First-principles data

first intermediate in the aqueous cleavage of the Si-O bond of SiF-O at a bridgehead of the cage Si(OSiH2O)3SiH (a cluster model of SiO2) by HF, 3 further explicit waters, etchant at 1 mol/L, associative path; at this point: adduct by ωB97M-V/SMD//B3LYP-D4 => Si–O(leaving group) Wiberg bond index 0.67, intrinsic atomic orbital partial charge on the central silicon atom 1.95 e, partial charge on the leaving oxygen from intrinsic atomic orbital analysis -1.02 e
uncovered (0001) face of ruthenium, band of the C-H stretch of CH bonded to two C (one mode per cell) at the reacting site before the step C5H5* + H* → CpH (earlier: CpH dissociates at a bond to H), slab model with a cell area of 1.0 nm² by r²SCAN+rVV10 => avg. bond length (stretching bonds) 1.095 Å, Cartesian spring constant between the bonded atoms along the internuclear axis 29.9 eV/Å²
monoclinic zirconia, Mn_Zr defect, charge +2, spin 1/2, about C1 symmetry, nucleus: Mn with 6 O at 1.84 to 2.00 Å, part of the defect and with the most spin by HSE06 (remark: the ground state is unsure; may be spin-contaminated) => N↑ − N↓ in the atom's Voronoi cell 3.013 electrons, s-projected spin magnetization within the atom's PAW sphere 0.020 electrons, spin-up minus spin-down p occupation in the atom's PAW sphere 0.035 electrons, atomic d spin population ρd (PAW sphere) 2.963 electrons
hexagonal lanthanum oxide, (Zr_La + Hᵢ) complex, lowest formation energy configuration for each q by r2SCAN (remark: not checked against measurements) => relaxation volume of the defect with charge 0 1.5 Å³, biaxial strain coefficient of the formation energy, (001) plane, tensile strain positive, charge state q = 0 93 meV/%, strain derivative of the defect formation energy for uniaxial stress along [100] (tensile strain positive), charge state 0, minimum over defect orientations -3 meV/%, maximum ∂E_form/∂ε over orientations, uniaxial tension along [100] with lateral relaxation, charge state 0 28 meV/%
O-substituted BP (F-43m, P-site dopant fraction 3.12%, dopant concentration 1.3×10²¹ cm⁻³), periodic impurity array (q = 0), undoped r2SCAN latt. params., site sym. 3m, w/o SOC by LAK on r²SCAN geometries (remark: not checked against measurements) => dopant-induced shift of the lowest split conduction-band-edge level in the minority spin channel -0.131 eV, spectral weight carried by the lowest level split from the bottom of the conduction band, for minority spin 47 %, ΔE_CBM (doped − undoped, 2nd-lowest sublevel, minority spin) 0.173 eV, 2nd-lowest Ec sublevel spectral weight (minority spin) 38 %, doping-induced energy shift of the 3rd-lowest sublevel of the split conduction band edge, minority spin 0.516 eV, percentage spectral weight of the third-lowest split CBM level, minority-spin channel 11 %
amorphous HfO2 with 6.7 OH per nm², band of the antisymmetric C-H stretch of CH3 bonded to Si (6 modes per cell) at the reacting site after the step O-H* + SiMe3(NMe2) → O-SiMe3* + HNMe2, 1.2 nm² cell by rev-vdW-DF2 (remark: such values missed their lab check in r2SCAN+rVV10; one small patch, and a learned potential made the glass; the product may have lower forms) => intensity-weighted mean harmonic frequency 2997 cm⁻¹
gas-phase ligand-exchange reaction SiH(CH₃)₃ + GeH₄ → SiH₂(CH₃)₂ + GeH₃CH₃ by ωB97X-D3(BJ) => Si–C interatomic distance for the bond that reacts in the first reactant 1.87 Å, Mayer bond order of the reacting Si-C bond in the first reactant 1.11, Si partial charge in the first reactant (Hirshfeld scheme) 0.36 e, length of the germanium–hydrogen bond that reacts in the second reactant 1.53 Å, Ge-H Mayer BO (reacting bond, reactant 2) 0.96, Hirshfeld charge on Ge in the second reactant 0.24 e
aqueous conversion of [Sb(C3H2O4)(OH)4]⁻ (octahedral, singlet, ligand bound by 2 carboxyl O) to [Sb(C3H3O4)(OH)5]⁻ (octahedral, singlet, ligand bound by 1 carboxyl O, protonated at carboxyl O), balanced by liquid water; ligand, in any protonation state: malonate by r²SCAN-D4/SMD//B3LYP-D4 with no outer waters (remark: not checked against measurements) => change in standard Gibbs free energy at 25 °C 13.2 kJ/mol
gaseous Co(SiCl3)(acac), acac: acetylacetonate by PBE0-D3(BJ)//ωB97X-D3(BJ) => doublet energy relative to the quartet state 43.7 kJ/mol
dicobalt silicide (space group Pnma, No. 62), Co randomly substituted for Si, 3.1 per 100 lattice sites, i.e. 9% of the Si sublattice, ferromagnetic initialization by r²SCAN on PBEsol geometries (remark: any ferromagnetism of this host is weak, and may not be real; this functional tends to overestimate metals' moments) => N(EF) 0.55 states/(eV atom)
SiO₂ on InGaZnO₄ (both amorphous, model 2), O atom (bonded to 1 Ga at 1.85 Å, 1 Zn at 2.01 Å and 1 In at 2.13 Å; 3.1 Å from the defect's centre; 4.5 Å into the amorphous InGaZnO4 from the interface) at an O vacancy with added F (charge +1; 1.9 Å into the amorphous InGaZnO4 from the interface) in a stack by r²SCAN ΔSCF on HSE06 geometries (remark: atoms' shifts narrowly missed their lab check; one small model of the interface) => O 1s BE shift (reference: mean peak position inside the amorphous InGaZnO₄, defect absent) 0.14 eV
3C-silicon carbide, W_Si defect, total magnetic moment 0 μB for q = +2 and 1 μB for q = +1 by DD-r²SCAN => (2+/+) charge transition level above the VBM 1.21 eV, (2+/+) charge transition level below the CBM 1.39 eV
uncovered (111) face of platinum, Cl atom (in Cl4W; bonded to W; one of 3 alike) of the adsorbed product of the step WCl5 → WCl4* + Cl*, at a coverage of 0.94/nm² by r²SCAN ΔSCF on r²SCAN+rVV10 geometries (remark: not checked against measurements; the program warned about the relaxation's electronic state; the product may have lower forms) => BE(Cl 2p3/2) + Φ(adsorbate-free surface) − BE(Cl 2p3/2, Cl bonded to H in HCl gas) -3.59 eV, Cl 2p3/2 BE shift, initial-state part (adsorbate-free surface WF added, reference: Cl bonded to H in gas-phase HCl) 0.60 eV, electronic relaxation part of the work-function-corrected chlorine 2p3/2 XPS shift vs. Cl attached to H in HCl vapour (Φ of the adsorbate-free surface added) -4.19 eV
a-SiO₂ surface at a coverage of 4.1 OH/nm², band of the O-H stretch of OH bonded to Si (one mode per cell) at the reacting site before the step O-H* + O-Hf(OH)3* → (O)2Hf(OH)2* + H2O (earlier: HfCl4 binds at O-H and loses Cl as HCl, then H2O replaces the grafted group's Cl with OH, releasing HCl (three times)), slab model with a cell area of 1.5 nm² by PBEsol (remark: one small patch, and a learned potential made the glass) => avg. bond length (stretching bonds) 0.971 Å
zinc cluster (n = 5) on a graphene support, lowest-energy flat-lying configuration by r²SCAN+rVV10 => shortest Zn-Zn internuclear distance in the cluster 2.59 Å, shortest distance to a surface C atom 3.32 Å, total Bader charge of the cluster 0.09 e, total Hirshfeld spin moment of the cluster 0.0 μB, E_adh, frozen free-cluster reference (positive = bound) 0.81 eV
dissociation of adsorbed CH₃CH₂I into adsorbed C₂H₅ and I on I-precovered Rh(111) (5.0 I atoms per nm²), periodic surface cell of 1.01 square nanometres by harmonic transition-state theory on optB88-vdW//rev-vdW-DF2 (remark: the same calculation in rev-vdW-DF2 missed its lab check on clean surfaces' barriers; any barrier to entering the layer is left out) => common logarithm of the reaction probability per surface collision from the gas phase at 300 °C, layer blocking not included -4.0
ordered Hf₀.₅Zr₀.₅O₂ (space group Pc, No. 7), (N_O + Sc_Hf) complex, polar orthorhombic phase, Hf and Zr in alternate (001) planes, charge +3, at a 3-fold site of O, C1 symmetry, local vibrational mode: the 2nd highest of 2, an asymmetric O-N-O stretch by HSE06 at r²SCAN's lattice (remark: its lab check passed, but had no case like this) => harmonic vibrational frequency 1027 cm⁻¹
a-InGaZnO (In:Ga:Zn = 1:3:2), Ga atom (bonded to 4 O; 3.91 Å from the defect) at an O vacancy (charge 0; the missing O was bonded to 2 Ga and 2 Zn; nearest metals Zn at 1.5 Å, Ga at 1.5 Å, Zn at 2.3 Å, Ga at 2.3 Å and Ga at 3.5 Å) by r2SCAN (remark: not checked against measurements; a learned potential made the glass; with the core hole its sign may differ) => ΔEB(Ga 1s, initial state) with respect to the pristine-film Ga average -0.02 eV, Ga 1s BE shift (initial state only, same atom, defective minus pristine) -0.12 eV
gallium antimonide, S_Sb defect, N_defect = 1e20 cm^-3, charge state +1, free-carrier scattering omitted by PBEsol (partly with r²SCAN force constants) + T-matrix and Boltzmann transport (remark: the same calculation in r2SCAN missed its lab check on dopants that give free carriers; the host's gap nearly or wholly closes in this functional) => avg. phonon-defect scattering rate (ΔM only, f = 0.5 THz) 0.035 ns⁻¹, avg. phonon-defect scattering rate (ΔM only, f = 1 THz) 0.68 ns⁻¹, avg. phonon-defect scattering rate (ΔM only, f = 1.5 THz) 7.2 ns⁻¹, avg. phonon-defect scattering rate (ΔM only, f = 2 THz) 25 ns⁻¹, avg. phonon-defect scattering rate (ΔM only, f = 3 THz) 11 ns⁻¹
amorphous In-Ga-Zn oxide (In:Ga:Zn = 1:4:1), O atom (bonded to 1 In and 2 Ga; 3.72 Å from the defect) at an O vacancy (charge 0; the missing O was bonded to 1 In and 3 Ga; nearest metals Ga at 1.5 Å, Ga at 2.0 Å, Ga at 2.4 Å, In at 2.5 Å and Ga at 3.2 Å) by HSE06 on r²SCAN geometries (remark: such values missed their lab check; a learned potential made the glass) => ¹⁷O C_Q -6.33 MHz
short-circuited Mo(110)/wurtzite Al₀.₆₇Sc₀.₃₃N(0001)/Mo(110) capacitor, 8 cation planes thick, ordered alloy with zigzag chains of the rarer cation, bcc Mo strained to fit the film, abrupt single-domain model, with Pt in place of the metal of the electrode's first plane at its top interface, polarized away from the top interface by TASK on r²SCAN+rVV10 geometries (remark: the same calculation in HSE06 missed its lab check; an electrode reconstructed) => n-type Schottky barrier with polarisation pointing away from the interface 2.40 eV, Φn (P pointing toward the interface) 1.71 eV, hole barrier Φh at the interface with negative bound polarization charge 1.40 eV, hole injection barrier at the electrode to which the polarization points 2.09 eV
Co substituting for Ni at the Σ5 (210)[001] symmetric tilt grain boundary in CsCl-type NiAl, 5.45 solute atoms per nm² by LDA (remark: the solute's site lies off the boundary plane; the functionals differ on the solute's moment) => Co dopant magnetic moment 0.00 μB
aqueous oxidation of the Si-H bond of Si(SiH3)(CH3)(OH)-H (a cluster model of silicon with carbon) by peracetic acid, reactants plus 3 explicit H2O, etchant conc. 1 M, multistep oxidative route by PBE0-D3(BJ)/SMD//B3LYP-D4 (remark: this method missed its lab check) => ΔG(INT1, adduct) at 25 °C relative to separated reactants 82.1 kJ/mol, Gibbs free energy of the second intermediate (adduct) relative to the separated reactants at 25 °C 46.5 kJ/mol, Gibbs energy of the third transition state relative to the separated reactants (H-O forms, Si-H breaks, O-O breaks and H transfer, 25 °C) 94.5 kJ/mol
surface step TiCl₄* + H* → TiCl₃* + HCl* on the Al-terminated Al₃Ti(110) surface carrying 17.1 preadsorbed H per nm², periodic surface cell of 1.4 square nanometres by rev-vdW-DF2 (remark: this method missed its lab check on clean surfaces' barriers; an adsorbed state may be short-lived; the barrier may be far too high, as the path may not begin at the reactant's lowest pose; the surface itself rearranges; the layer rearranges into a higher form than its reference, and a lower one may exist; the search may have missed a lower arrangement of the layer) => ETS − EIS, with the reactants adsorbed separately as the initial state 2.35 eV
Ta6 cluster adsorbed on clean ZrN(100), unreacted adsorbed state by RPBE (remark: the same calculation in r2SCAN+rVV10 missed its lab check; a larger cell may hold a lower, longer shape; the program warned about an electronic state) => energy of the heaped or upright form relative to the flat-lying form 0.43 eV
Si(110), with one H on each top Si atom, then modified (added H: 1.6 per nm²), recoil ejection of SiH2 from the surface, kick along the outward normal to the group SiH2 as a whole, which has 2 Si-Si bonds to the surface and whose Si lies 1.30 Å below the highest atom, 1.25 nm² cell at 0 K, one trajectory after a recoil of 6.839 eV by r²SCAN molecular dynamics => normal kinetic energy of SiH₂ at 8.22 fs 6.02 eV, normal kinetic energy of SiH₂ at 17.37 fs 4.27 eV, normal kinetic energy of SiH₂ at 28.11 fs 2.49 eV, normal kinetic energy of SiH₂ at 42.12 fs 1.12 eV, normal kinetic energy of SiH₂ at 65.56 fs 0.54 eV
Si on Hf's site in a stack of monoclinic HfO2(001) between TiN(111) electrodes, 2.4 Å from the electrode's outer plane at interface 1, at a site bonded to 6 O, 6.3×10¹³ per cm² by PBEsol (remark: one site in one model; the defect moves or rebonds away from this site) => electron transfer to the electrode from the defect (QTAIM/Bader), number of electrons -0.09, net atomic charge of Si from Bader analysis 1.66 e
amorphous indium-gallium oxide (3:1 In:Ga), O atom (bonded to 3 In; 2.61 Å from the defect) at an O vacancy holding one H (charge -1; as H on metal; the missing O was bonded to 2 In and 2 Ga; nearest metals Ga at 1.8 Å, In at 2.3 Å, In at 2.6 Å, Ga at 3.4 Å and Ga at 3.5 Å) by r2SCAN (remark: not checked against measurements; a learned potential made the glass; the structure isn't a minimum in HSE06; it may ionize in a larger cell; metals trap two of the electrons, and in HSE06 such forms are almost never as stable as charge +1; includes a lasting rearrangement of the glass; without the cell's charged background, about 0.2 eV higher per unit of positive charge; with the core hole its sign may differ) => ΔEB(O 1s, initial state) with respect to the pristine-film O average 0.02 eV, O 1s BE shift (initial state only, same atom, defective minus pristine) 0.31 eV
GaF₃ in amorphous form, ligand transfer F* + Hacac → acac* + HF, which hands acac to a top Ga atom (originally bonded to 5 F), in-plane supercell area: 1.39 nm2 by r²SCAN+rVV10 (remark: one site of one small amorphous model) => ZPE(TS) − ZPE(adsorbed state) -0.07 eV, ZPE correction to ETS (referenced to separated reactants) -0.04 eV, zero-point correction to the adsorption energy before reaction 0.03 eV
the reaction CH3CH2CH3* → CH3CHCH3* + H* on Al/Cu-terminated θ-CuAl2(101) by rev-vdW-DF2 (remark: not checked against measurements) => reaction energy at infinite separation of the adsorbed species 0.21 eV
the aqueous cleavage of the Sn-O bond of Sn(OH)F2-OSn(OH)3 (a cluster model of SnO2) by acid hydrolysis with H3O⁺, 3 further explicit waters, etchant at 1 mol/L, hydrolysis by ωB97M-V/SMD//B3LYP-D4 (remark: this method missed its lab check; the change with temperature is unreliable; the metal has fewer neighbors than in many solids, so may react far more easily than its film; the metal may hold too few waters; ωB97M-V's barriers on metals are below measured ones; forms with a further bridge, which can be much lower, were left out) => free energy of activation ΔG_act (80 °C, max. rise from reactants or any prior minimum) 63.5 kJ/mol, log10 of the per-bond transition state theory rate in s⁻¹ at 80 °C in 1 M etchant 3.5, free energy of activation ΔG_act (160 °C, max. rise from reactants or any prior minimum) 65.1 kJ/mol, log10 of the per-bond transition state theory rate in s⁻¹ at 160 °C in 1 M etchant 5.1
the gas-phase ligand exchange SiH2F2 + AlH3 → SiH3F + AlH2F by ωB97M-V//ωB97X-D3(BJ) => Eckart tunnelling correction κ for the highest-energy TS at 100 °C 1, Eckart tunnelling correction κ for the highest-energy TS at 200 °C 1, Eckart tunnelling correction κ for the highest-energy TS at 300 °C 1, Eckart tunnelling correction κ for the highest-energy TS at 400 °C 1